Simulation summary

Calculations on the Cu3Cr8SnS16 (10-11) surface [No. 160] (terminated by S (out of 3 S), with S, Cu and 2 Cr beneath) with r²SCAN yield a work function φ of 5.7 eV.
Calculations on the LaAu3Ge (11-1) surface [No. 8] (terminated by half a plane of Au, with Au and Ge beneath) with r²SCAN yield a work function φ of 4.5 eV.
With r²SCAN, we obtain for the Ru7IrO16 (011) surface [No. 71] (terminated by half a plane of Ru, with O, RuO2, O, Ru, O, RuO2, O, Ru, O and IrO2 beneath) a work function φ of 5.0 eV.
Calculations on the AlB2-type ytterbium diboride (10-10) surface (terminated by half a plane of Yb, with B beneath) with r²SCAN yield a work function φ of 2.8 eV.
With r²SCAN, we obtain for the (101) surface of Ca5Pd2In [I4/mcm] (ending in Ca over Ca and Pd) a work function φ of 2.6 eV.
With r²SCAN, we obtain for the HoFe4Al8 (110) surface [No. 139] (terminated by half a plane of Fe, with 2 Al beneath) a work function φ of 4.2 eV.
Calculations on the YCu2Ge2 (101) surface [No. 139] (Cu-terminated, with Ge beneath) with r²SCAN yield a work function φ of 4.8 eV.
With r²SCAN, we obtain for the Ag2AuSiS4 (110) surface [No. 121] (terminated by half a plane of Ag, with S beneath) a work function φ of 6.0 eV.
With r²SCAN, we obtain for the (10-10) surface of Zr6PtSb2 [P-62m] (ending in Zr over Sb) a work function φ of 3.9 eV.
Calculations on the 1T-silicon ditelluride (01-13) surface (Te-terminated, with Si beneath) with r2SCAN+rVV10 yield a work function φ of 4.9 eV.
With r²SCAN, we obtain for the GdZnIn (10-12) surface [No. 194] (ZnIn-terminated, with 2 Gd beneath) a work function φ of 3.7 eV.
Calculations on the Y6Ni20P13 (11-20) surface [No. 174] (Ni3P-terminated, with Ni beneath) with r²SCAN yield a work function φ of 4.4 eV.
Calculations on the (010) surface of BiFeOTe2 [P1] (ending in Te over Te and 2 Fe) with r²SCAN yield a work function φ of 4.9 eV.
Calculations on the Sc2Sb (100) surface [No. 129] (Sc2Sb-terminated, with Sc2Sb beneath) with r²SCAN yield a work function φ of 3.5 eV.
Calculations on the BaRh2B2 (103) surface [No. 139] (Rh-terminated, with B beneath) with r²SCAN yield a work function φ of 3.2 eV.
With r²SCAN, we obtain for the Ca2Pt4Ga3Al (001) surface [No. 115] (Ca-terminated, with Pt beneath) a work function φ of 2.3 eV.
Calculations on the ordered Sr0.5Ca0.5Au2 (10-10) surface [No. 191] (terminated by 2 Au, with SrCa beneath) with r²SCAN yield a work function φ of 4.3 eV.
Calculations on the LaV2Al20 (110) surface [No. 227] (LaVAl5-terminated, with 5 Al beneath) with r²SCAN yield a work function φ of 3.9 eV.
With r2SCAN+rVV10, we obtain for the (10-11) surface of Y8Si3AsTe4 [R-3m] (ending in 2 Y over Si2Te2) a work function φ of 2.1 eV.
With r²SCAN, we obtain for the FePd7 (111) surface [No. 225] (terminated by 4 Pd, with FePd3 beneath) a work function φ of 5.1 eV.
With r2SCAN+rVV10, we obtain for the Sr5Cd2Sb5F (010) surface [No. 63] (terminated by half a plane of Sb, with Sr beneath) a work function φ of 3.8 eV.
Calculations on the Tm3Al2 (100) surface [No. 136] (terminated by 2 Tm, with 2 Al beneath) with r²SCAN yield a work function φ of 3.3 eV.
With r²SCAN, we obtain for the (112) surface of SrIr2GaSi [P4/nmm] (ending in Si over Ir) a work function φ of 3.7 eV.
Calculations on the ZnRhF6 (0001) surface [No. 148] (terminated by 3 F, with Rh beneath) with r²SCAN yield a work function φ of 8.9 eV.
Calculations on the (10-1) surface of Sr5YSe6 [C2/m] (ending in Se over Sr5YSe4) with r2SCAN+rVV10 yield a work function φ of 1.9 eV.
With r²SCAN, we obtain for the (10-11) surface of MnIn4SnS8 [R3m] (ending in In over In and 4 S) a work function φ of 4.5 eV.
Calculations on the Fe7Sn8 (100) surface [No. 10] (terminated by half a plane of Fe, with Sn beneath) with r²SCAN yield a work function φ of 4.3 eV.
Calculations on the Rh3ZnIn3 (11-20) surface [No. 166] (RhZnIn-terminated, with Rh2In2 beneath) with r²SCAN yield a work function φ of 4.6 eV.
Calculations on the (101) surface of HoFe2Ge2 [I4/mmm] (ending in Ho over Fe) with r²SCAN yield a work function φ of 2.7 eV.
With r²SCAN, we obtain for the (001) surface of CaNi2As2 [I4/mmm] (ending in Ca over As) a work function φ of 2.4 eV.
Calculations on the Ti2VIn (001) surface [No. 123] (In-terminated, with Ti beneath) with r²SCAN yield a work function φ of 4.0 eV.
Calculations on the ordered GeTe0.5Se0.5 (100) surface [No. 6] (terminated by half a plane of Ge, with Se beneath) with r2SCAN+rVV10 yield a work function φ of 5.2 eV.